First-principles data

| compound | system | functional | remark | result |
|---|---|---|---|---|
| NH2/NH-terminated β-Si3N4(0001) (6.0 and 6.0 nm⁻², respectively) | reaction N-H* + SiBr4 → N-SiBr3* + HBr (first ligand exchange), computational cell spanning 1.50 nm^2 | HSE06-D3(BJ)//r²SCAN+rVV10 | r2SCAN+rVV10 missed its lab check on barriers; includes a rearrangement after desorption | overall barrier Eb (biggest climb from any state to a downstream state, up to and including desorption) 0.29 eV |
| outward diffusion of N at the Mo/Si-terminated tetragonal MoSi2(110) surface | N_sub → N_ads between lowest-energy sites, starting depth ≤ 2.15 Å, weakest-bound of 5 adatoms per cell (9.3 nm⁻²), the rest coadsorbed | RPBE on rescaled rev-vdW-DF2 geometries | not checked against measurements; the layer reconstructs the surface, and other reconstructions may be lower; a whole plane shifted sideways, so it may depend on the slab's size | overall electronic energy barrier (w/o ZPVE) 1.77 eV |
| C diffusion toward the bulk at the Ru(10-11) surface | carbon coverage 1.5 nm⁻², from the most favorable site on the surface to the most favorable one at most 2.15 Å beneath it | BEEF-vdW on rescaled rev-vdW-DF2 geometries | the same calculation in rev-vdW-DF2 missed its lab check | overall electronic energy barrier (w/o ZPVE) 1.58 eV |
| hydroxylated monoclinic HfO2(001) with 7.6 bridging OH/nm² | reaction O-H* + MgCp2 → O-Mg(C5H5)* + CpH (first ligand exchange), 1.06 nm² simulation cell | r²SCAN+rVV10 | this method missed its lab check on barriers; a higher saddle may lie on the way; the path ends above the lowest product, and the step's own rise may be far lower | max(Ej − Ei) over all states i and later states j of the reaction path, including the desorbed state 0.53 eV |
| wurtzite-phase ZnO(0001) ALD starting surface with 5.6 bridging hydroxyls (OH) per nm² | reaction O-H* + In(acac)3 → O-In(acac)2* + Hacac (first ligand exchange), 1.08 nm² simulation cell | ωB97M-V//r²SCAN+rVV10 | r2SCAN+rVV10 missed its lab check on barriers; a higher saddle may lie on the way; the polar slab has an unscreened field | max(Ej − Ei) over all states i and later states j of the reaction path, including the desorbed state 2.22 eV |
| outward migration of fluorine at Mo(111) | F_sub → F_ads between lowest-energy sites, starting depth ≤ 2.15 Å, weakest-bound of 3 adatoms per cell (5.8 nm⁻²), the rest coadsorbed | r²SCAN+rVV10 on rescaled rev-vdW-DF2 geometries | not checked against measurements; a lower route may have been missed | overall electronic energy barrier (w/o ZPVE) 0.36 eV |
| α-cristobalite SiO2(101) with 4.9 single Si-OH groups per nm² | reaction O-AlMeCl* + H2O + H2O → O-AlCl(OH)* + CH4 + H2O (co-reactant's ligand exchange; following O-H* + AlMe2Cl → O-AlMeCl* + CH4; the grafted Al is bonded to one O and one OH of the surface), 1.63 nm² simulation cell | HSE06-D3(BJ)//r²SCAN+rVV10 | r2SCAN+rVV10 missed its lab check on barriers; the path ends above the lowest product, and the step's own rise may be far lower | max(Ej − Ei) over all states i and later states j of the reaction path, including the desorbed state 1.71 eV |